First-principles data

crystal; symmetry; theory; result
CoNiPd2Ge2Si2; Pm; PBE; "density 7.693 g/cm³; mean distance to the nearest neighbour 2.385 Å; lattice constant a 5.521 Å; lattice constant b 3.403 Å; lattice constant c 6.111 Å; β of the conventional cell 90.09 °"
monoclinic SnSi3Ge2N8; Pm, monoclinic; r2SCAN; "density 4.578 g/cm³; mean distance to the nearest neighbour 1.772 Å; lattice constant a 7.860 Å; lattice constant b 3.042 Å; lattice constant c 8.005 Å; β of the conventional cell 119.3 °"
orthorhombic Ag2LuB6; Cmmm, orthorhombic; PBEsol; "density 8.136 g/cm³; mean distance to the nearest neighbour 2.026 Å; lattice constant a 3.131 Å; lattice constant b 15.75 Å; lattice constant c 3.772 Å; mean distance from Ag to its 12 nearest neighbours 2.584 Å"
trigonal Cd3Mg3S4Se2; P3m1, trigonal; PBE; "density 3.734 g/cm³; mean distance to the nearest neighbour 2.531 Å; lattice constant a 4.191 Å; lattice constant c 20.36 Å; mean distance from Mg to its 4 nearest neighbours 2.544 Å"
rhombohedral Sc2GaAlO6; R3, rhombohedral; PBE; "density 4.462 g/cm³; mean distance to the nearest neighbour 1.952 Å; mean distance from Sc to its 6 nearest neighbours 2.131 Å"
tetragonal Sr4Sc2TaNbO12; I4/mmm, tetragonal; PBEsol; "density 5.717 g/cm³; mean distance to the nearest neighbour 2.126 Å; lattice constant a 5.695 Å; lattice constant c 16.23 Å; mean distance from Ta to its 6 nearest neighbours 1.991 Å; mean distance from Nb to its 6 nearest neighbours 1.984 Å"
orthorhombic Y2Sc2InGa2N7; Imm2, orthorhombic; PBEsol; "density 6.213 g/cm³; mean distance to the nearest neighbour 2.198 Å; lattice constant a 3.199 Å; lattice constant b 4.669 Å; lattice constant c 22.19 Å; mean distance from In to its 6 nearest neighbours 2.322 Å"
Li8SnWO8; P-1; PBE; "density 4.057 g/cm³; mean distance to the nearest neighbour 1.898 Å; lattice constant a 5.705 Å; lattice constant b 5.709 Å; lattice constant c 6.695 Å; mean distance from W to its 4 nearest neighbours 1.896 Å"